tetragonal Ni$_{7}$SbAs$_{2}$ (No. 139) / r2SCAN+rVV10 / cell volume per atom: 12.8 Å^3/atom